isolated Sn adatom at the A step of stepped Cu(111) (square microfacet) by transition-state theory on RPBE with r2SCAN+rVV10's prefactor (remark: the same calculation in r2SCAN+rVV10 missed its lab check on barriers) -> Γ_edge per path for hops along the step foot at 25 °C 6.3e+08 s⁻¹, Γ_edge per path for hops along the step foot at 100 °C 3.2e+09 s⁻¹, Γ_edge per path for hops along the step foot at 250 °C 2e+10 s⁻¹, Γ_edge per path for hops along the step foot at 400 °C 5.6e+10 s⁻¹
isolated Al adatom at an Ag-alloyed A-type step edge on Al(111) (Ag in alternate edge sites) by transition-state theory on RPBE with r2SCAN+rVV10's prefactor (remark: the same calculation in r2SCAN+rVV10 missed its lab check on barriers; the adatom is metastable, as it's lower once it enters or rearranges the surface; the added element's arrangement is assumed) -> Γ_edge per path for hops along the step foot at 25 °C 4.4e+06 s⁻¹, Γ_edge per path for hops along the step foot at 100 °C 7.5e+07 s⁻¹, Γ_edge per path for hops along the step foot at 250 °C 1.9e+09 s⁻¹, Γ_edge per path for hops along the step foot at 400 °C 1.2e+10 s⁻¹